scalar-relativistic PBE0 run on an isolated pair of neutral Co and La atoms, lowest electronic state found, relative to the separate atoms (remark: not checked against measurements) finished: interatomic potential energy U(r) at r = 0.7 Å = 677.3 eV, interatomic potential energy U(r) at r = 0.8 Å = 396.1 eV, interatomic potential energy U(r) at r = 0.9 Å = 229.8 eV, interatomic potential energy U(r) at r = 1 Å = 133.5 eV, interatomic potential energy U(r) at r = 1.1 Å = 78.00 eV, interatomic potential energy U(r) at r = 1.2 Å = 45.39 eV
scalar-relativistic LDA run on an isolated pair of neutral Lu and Bi atoms, lowest electronic state found, relative to the separate atoms (remark: not checked against measurements; lacks spin-orbit coupling, which matters here) finished: interatomic potential energy U(r) at r = 1.2 Å = 141.7 eV, interatomic potential energy U(r) at r = 1.3 Å = 93.85 eV, interatomic potential energy U(r) at r = 1.4 Å = 61.98 eV, interatomic potential energy U(r) at r = 1.5 Å = 40.70 eV, interatomic potential energy U(r) at r = 1.6 Å = 26.45 eV, interatomic potential energy U(r) at r = 1.8 Å = 10.22 eV
scalar-relativistic MP2 run on isolated neutral As–Ba atom pair, lowest state found, referenced to the free atoms (remark: not checked against measurements; less sure, as one determinant describes the pair poorly) finished: interatomic potential energy U(r) at r = 1.6 Å = 21.28 eV
scalar-relativistic MP2 run on isolated neutral Sb–Te atom pair, lowest state found, referenced to the free atoms (remark: not checked against measurements) finished: interatomic potential energy U(r) at r = 1.5 Å = 38.63 eV, interatomic potential energy U(r) at r = 1.6 Å = 25.40 eV, interatomic potential energy U(r) at r = 1.8 Å = 9.691 eV, interatomic potential energy U(r) at r = 2 Å = 2.139 eV, interatomic potential energy U(r) at r = 2.2 Å = -1.159 eV, interatomic potential energy U(r) at r = 2.4 Å = -2.344 eV
scalar-relativistic Hartree-Fock run on isolated neutral B–Ba atom pair, lowest state found, referenced to the free atoms (remark: not checked against measurements) finished: interatomic potential energy U(r) at r = 1 Å = 67.46 eV, interatomic potential energy U(r) at r = 1.1 Å = 45.25 eV, interatomic potential energy U(r) at r = 1.2 Å = 30.28 eV, interatomic potential energy U(r) at r = 1.3 Å = 20.46 eV, interatomic potential energy U(r) at r = 1.4 Å = 14.00 eV, interatomic potential energy U(r) at r = 1.5 Å = 9.763 eV
scalar-relativistic Hartree-Fock run on an isolated pair of neutral N and Rh atoms, lowest electronic state found, relative to the separate atoms (remark: not checked against measurements) finished: interatomic potential energy U(r) at r = 0.45 Å = 868.5 eV, interatomic potential energy U(r) at r = 0.5 Å = 646.7 eV, interatomic potential energy U(r) at r = 0.6 Å = 358.7 eV, interatomic potential energy U(r) at r = 0.7 Å = 194.9 eV, interatomic potential energy U(r) at r = 0.8 Å = 106.5 eV, interatomic potential energy U(r) at r = 0.9 Å = 58.93 eV
scalar-relativistic LDA run on isolated neutral Cd–Cd atom pair, lowest state found, referenced to the free atoms (remark: not checked against measurements) finished: interatomic potential energy U(r) at r = 1.4 Å = 48.84 eV, interatomic potential energy U(r) at r = 1.5 Å = 32.02 eV, interatomic potential energy U(r) at r = 1.6 Å = 20.92 eV, interatomic potential energy U(r) at r = 1.8 Å = 8.932 eV, interatomic potential energy U(r) at r = 2 Å = 3.735 eV, interatomic potential energy U(r) at r = 2.2 Å = 1.450 eV
scalar-relativistic LDA run on an isolated pair of neutral B and F atoms, lowest electronic state found, relative to the separate atoms (remark: not checked against measurements) finished: interatomic potential energy U(r) at r = 0.25 Å = 699.6 eV, interatomic potential energy U(r) at r = 0.3 Å = 477.3 eV, interatomic potential energy U(r) at r = 0.35 Å = 345.4 eV, interatomic potential energy U(r) at r = 0.4 Å = 257.2 eV, interatomic potential energy U(r) at r = 0.45 Å = 189.2 eV, interatomic potential energy U(r) at r = 0.5 Å = 136.4 eV
scalar-relativistic LDA run on isolated neutral Li–Rh atom pair, lowest state found, referenced to the free atoms (remark: not checked against measurements) finished: interatomic potential energy U(r) at r = 0.1 Å = 9132.7 eV, interatomic potential energy U(r) at r = 0.125 Å = 6288.6 eV, interatomic potential energy U(r) at r = 0.15 Å = 4550.7 eV, interatomic potential energy U(r) at r = 0.2 Å = 2668.5 eV, interatomic potential energy U(r) at r = 0.25 Å = 1729.3 eV, interatomic potential energy U(r) at r = 0.3 Å = 1169.2 eV
scalar-relativistic CCSD(T) run on isolated neutral Ti–Ir atom pair, lowest state found, referenced to the free atoms (remark: not checked against measurements) finished: interatomic potential energy U(r) at r = 0.9 Å = 224.3 eV
scalar-relativistic LDA run on an isolated pair of neutral Sc and Y atoms, lowest electronic state found, relative to the separate atoms (remark: not checked against measurements) finished: interatomic potential energy U(r) at r = 0.25 Å = 8696.6 eV, interatomic potential energy U(r) at r = 0.3 Å = 5728.0 eV, interatomic potential energy U(r) at r = 0.35 Å = 3976.7 eV, interatomic potential energy U(r) at r = 0.4 Å = 2734.4 eV, interatomic potential energy U(r) at r = 0.45 Å = 1940.8 eV, interatomic potential energy U(r) at r = 0.5 Å = 1424.9 eV
scalar-relativistic PBE0 run on isolated neutral Cr–Xe atom pair, lowest state found, referenced to the free atoms (remark: not checked against measurements) finished: interatomic potential energy U(r) at r = 0.3 Å = 8151.2 eV, interatomic potential energy U(r) at r = 0.35 Å = 5515.5 eV, interatomic potential energy U(r) at r = 0.4 Å = 3885.2 eV, interatomic potential energy U(r) at r = 0.45 Å = 2812.1 eV, interatomic potential energy U(r) at r = 0.5 Å = 2042.6 eV, interatomic potential energy U(r) at r = 0.6 Å = 1108.5 eV
scalar-relativistic ωB97M-V run on an isolated pair of neutral Cu and Ba atoms, lowest electronic state found, relative to the separate atoms (remark: not checked against measurements) finished: interatomic potential energy U(r) at r = 2.2 Å = 0.144 eV, interatomic potential energy U(r) at r = 2.4 Å = -0.712 eV
scalar-relativistic CCSD(T) run on an isolated pair of neutral Cs and Hg atoms, lowest electronic state found, relative to the separate atoms (remark: not checked against measurements) finished: interatomic potential energy U(r) at r = 1 Å = 377.6 eV, interatomic potential energy U(r) at r = 1.1 Å = 242.9 eV, interatomic potential energy U(r) at r = 1.2 Å = 159.0 eV, interatomic potential energy U(r) at r = 1.3 Å = 106.1 eV, interatomic potential energy U(r) at r = 1.4 Å = 72.08 eV, interatomic potential energy U(r) at r = 1.5 Å = 49.73 eV
scalar-relativistic Hartree-Fock run on isolated neutral Mg–Hg atom pair, lowest state found, referenced to the free atoms (remark: not checked against measurements) finished: interatomic potential energy U(r) at r = 2 Å = 3.811 eV, interatomic potential energy U(r) at r = 2.2 Å = 2.166 eV, interatomic potential energy U(r) at r = 2.4 Å = 1.278 eV, interatomic potential energy U(r) at r = 2.6 Å = 0.792 eV, interatomic potential energy U(r) at r = 2.8 Å = 0.515 eV, interatomic potential energy U(r) at r = 3 Å = 0.339 eV
scalar-relativistic LDA run on isolated neutral Fe–Ru atom pair, lowest state found, referenced to the free atoms (remark: not checked against measurements) finished: interatomic potential energy U(r) at r = 0.25 Å = 11547.2 eV, interatomic potential energy U(r) at r = 0.3 Å = 7425.2 eV, interatomic potential energy U(r) at r = 0.35 Å = 4974.8 eV, interatomic potential energy U(r) at r = 0.4 Å = 3459.6 eV, interatomic potential energy U(r) at r = 0.45 Å = 2466.1 eV, interatomic potential energy U(r) at r = 0.5 Å = 1805.2 eV
scalar-relativistic PBE0 run on isolated neutral Mo–Ta atom pair, lowest state found, referenced to the free atoms (remark: not checked against measurements) finished: interatomic potential energy U(r) at r = 0.8 Å = 603.2 eV, interatomic potential energy U(r) at r = 0.9 Å = 355.4 eV, interatomic potential energy U(r) at r = 1 Å = 210.5 eV
scalar-relativistic r2SCAN run on isolated neutral Cr–Br atom pair, lowest state found, referenced to the free atoms (remark: not checked against measurements) finished: interatomic potential energy U(r) at r = 0.25 Å = 8857.2 eV, interatomic potential energy U(r) at r = 0.3 Å = 5798.1 eV, interatomic potential energy U(r) at r = 0.35 Å = 4004.6 eV, interatomic potential energy U(r) at r = 0.4 Å = 2721.3 eV, interatomic potential energy U(r) at r = 0.45 Å = 1904.6 eV, interatomic potential energy U(r) at r = 0.5 Å = 1378.0 eV
scalar-relativistic Hartree-Fock run on an isolated pair of neutral I and Os atoms, lowest electronic state found, relative to the separate atoms (remark: not checked against measurements; lacks spin-orbit coupling, which matters here) finished: interatomic potential energy U(r) at r = 2 Å = 3.492 eV, interatomic potential energy U(r) at r = 2.2 Å = 0.314 eV, interatomic potential energy U(r) at r = 2.4 Å = -1.259 eV
scalar-relativistic PBE0 run on an isolated pair of neutral K atoms, lowest electronic state found, relative to the separate atoms (remark: not checked against measurements) finished: interatomic potential energy U(r) at r = 1.1 Å = 69.64 eV, interatomic potential energy U(r) at r = 1.2 Å = 50.58 eV, interatomic potential energy U(r) at r = 1.3 Å = 36.73 eV, interatomic potential energy U(r) at r = 1.4 Å = 26.81 eV, interatomic potential energy U(r) at r = 1.5 Å = 19.53 eV, interatomic potential energy U(r) at r = 1.6 Å = 14.17 eV
scalar-relativistic ωB97M-V run on isolated neutral F–Zn atom pair, lowest state found, referenced to the free atoms (remark: not checked against measurements) finished: interatomic potential energy U(r) at r = 0.45 Å = 719.4 eV, interatomic potential energy U(r) at r = 0.5 Å = 518.7 eV, interatomic potential energy U(r) at r = 0.6 Å = 287.8 eV, interatomic potential energy U(r) at r = 0.7 Å = 170.3 eV, interatomic potential energy U(r) at r = 0.8 Å = 103.8 eV, interatomic potential energy U(r) at r = 0.9 Å = 62.02 eV
scalar-relativistic Hartree-Fock run on isolated neutral Sr–Ta atom pair, lowest state found, referenced to the free atoms (remark: not checked against measurements; lacks spin-orbit coupling, which matters here) finished: interatomic potential energy U(r) at r = 1.1 Å = 151.9 eV, interatomic potential energy U(r) at r = 1.2 Å = 100.6 eV, interatomic potential energy U(r) at r = 1.3 Å = 67.87 eV, interatomic potential energy U(r) at r = 1.4 Å = 46.36 eV, interatomic potential energy U(r) at r = 1.5 Å = 31.61 eV, interatomic potential energy U(r) at r = 1.6 Å = 21.69 eV
scalar-relativistic MP2 run on an isolated pair of neutral H and Ga atoms, lowest electronic state found, relative to the separate atoms (remark: not checked against measurements) finished: interatomic potential energy U(r) at r = 0.05 Å = 6095.1 eV, interatomic potential energy U(r) at r = 0.07 Å = 3831.0 eV, interatomic potential energy U(r) at r = 0.1 Å = 2254.2 eV, interatomic potential energy U(r) at r = 0.125 Å = 1580.8 eV, interatomic potential energy U(r) at r = 0.15 Å = 1160.1 eV, interatomic potential energy U(r) at r = 0.2 Å = 672.8 eV
scalar-relativistic LDA run on an isolated pair of neutral N and Ca atoms, lowest electronic state found, relative to the separate atoms (remark: not checked against measurements) finished: interatomic potential energy U(r) at r = 0.35 Å = 914.9 eV, interatomic potential energy U(r) at r = 0.4 Å = 662.3 eV, interatomic potential energy U(r) at r = 0.45 Å = 496.0 eV, interatomic potential energy U(r) at r = 0.6 Å = 216.3 eV, interatomic potential energy U(r) at r = 0.7 Å = 120.3 eV, interatomic potential energy U(r) at r = 0.8 Å = 66.59 eV
scalar-relativistic MP2 run on isolated neutral Zn–As atom pair, lowest state found, referenced to the free atoms (remark: not checked against measurements) finished: interatomic potential energy U(r) at r = 0.25 Å = 10101.9 eV, interatomic potential energy U(r) at r = 0.6 Å = 869.3 eV, interatomic potential energy U(r) at r = 0.7 Å = 508.3 eV, interatomic potential energy U(r) at r = 0.8 Å = 296.6 eV, interatomic potential energy U(r) at r = 0.9 Å = 170.6 eV, interatomic potential energy U(r) at r = 1 Å = 101.9 eV
scalar-relativistic MP2 run on isolated neutral Cu–Bi atom pair, lowest state found, referenced to the free atoms (remark: not checked against measurements; lacks spin-orbit coupling, which matters here) finished: interatomic potential energy U(r) at r = 1.1 Å = 126.0 eV, interatomic potential energy U(r) at r = 1.2 Å = 78.88 eV, interatomic potential energy U(r) at r = 1.3 Å = 49.83 eV, interatomic potential energy U(r) at r = 1.4 Å = 31.17 eV, interatomic potential energy U(r) at r = 1.5 Å = 19.17 eV, interatomic potential energy U(r) at r = 1.6 Å = 11.43 eV
scalar-relativistic LDA run on an isolated pair of neutral Tc and I atoms, lowest electronic state found, relative to the separate atoms (remark: not checked against measurements) finished: interatomic potential energy U(r) at r = 0.35 Å = 8682.5 eV, interatomic potential energy U(r) at r = 0.4 Å = 5977.3 eV, interatomic potential energy U(r) at r = 0.45 Å = 4308.4 eV, interatomic potential energy U(r) at r = 0.5 Å = 3205.2 eV, interatomic potential energy U(r) at r = 0.6 Å = 1832.7 eV, interatomic potential energy U(r) at r = 0.7 Å = 1056.1 eV
scalar-relativistic Hartree-Fock run on isolated neutral Xe–Ba atom pair, lowest state found, referenced to the free atoms (remark: not checked against measurements) finished: interatomic potential energy U(r) at r = 0.8 Å = 839.8 eV, interatomic potential energy U(r) at r = 0.9 Å = 549.6 eV, interatomic potential energy U(r) at r = 1 Å = 370.2 eV, interatomic potential energy U(r) at r = 1.1 Å = 258.6 eV, interatomic potential energy U(r) at r = 1.2 Å = 186.0 eV, interatomic potential energy U(r) at r = 1.3 Å = 136.3 eV
scalar-relativistic CCSD(T) run on isolated neutral Tc–Ir atom pair, lowest state found, referenced to the free atoms (remark: not checked against measurements; lacks spin-orbit coupling, which matters here) finished: interatomic potential energy U(r) at r = 1.1 Å = 143.9 eV, interatomic potential energy U(r) at r = 1.2 Å = 86.20 eV, interatomic potential energy U(r) at r = 1.3 Å = 50.52 eV, interatomic potential energy U(r) at r = 1.4 Å = 28.59 eV, interatomic potential energy U(r) at r = 1.5 Å = 15.20 eV, interatomic potential energy U(r) at r = 1.6 Å = 7.154 eV
scalar-relativistic r2SCAN run on isolated neutral Kr–Pt atom pair, lowest state found, referenced to the free atoms (remark: not checked against measurements) finished: interatomic potential energy U(r) at r = 0.35 Å = 9567.5 eV, interatomic potential energy U(r) at r = 0.4 Å = 6591.0 eV, interatomic potential energy U(r) at r = 0.45 Å = 4646.5 eV, interatomic potential energy U(r) at r = 0.5 Å = 3302.3 eV, interatomic potential energy U(r) at r = 0.6 Å = 1749.6 eV, interatomic potential energy U(r) at r = 0.7 Å = 1005.4 eV
scalar-relativistic Hartree-Fock run on isolated neutral N–In atom pair, lowest state found, referenced to the free atoms (remark: not checked against measurements) finished: interatomic potential energy U(r) at r = 1 Å = 56.53 eV, interatomic potential energy U(r) at r = 1.1 Å = 36.79 eV, interatomic potential energy U(r) at r = 1.2 Å = 24.18 eV, interatomic potential energy U(r) at r = 1.3 Å = 15.97 eV, interatomic potential energy U(r) at r = 1.4 Å = 10.42 eV, interatomic potential energy U(r) at r = 1.5 Å = 6.750 eV
scalar-relativistic PBE0 run on isolated neutral Be–Be atom pair, lowest state found, referenced to the free atoms (remark: not checked against measurements) finished: interatomic potential energy U(r) at r = 0.25 Å = 329.4 eV, interatomic potential energy U(r) at r = 0.3 Å = 228.9 eV, interatomic potential energy U(r) at r = 0.35 Å = 163.2 eV, interatomic potential energy U(r) at r = 0.4 Å = 119.0 eV, interatomic potential energy U(r) at r = 0.45 Å = 88.87 eV, interatomic potential energy U(r) at r = 0.5 Å = 67.93 eV